{"formula": "MnFeF5", "sg": "C2/c", "case": "element: Mn", "xc": "r2SCAN+U+V (U and V by linear response)", "largest moment of an atom by r2SCAN+U+V [μB]": 4.18}
{"formula": "Cr3S4", "sg": "I41/amd", "case": "element: Cr", "xc": "r2SCAN+U+V (U and V by linear response)", "largest moment of an atom by r2SCAN+U+V [μB]": 3.43}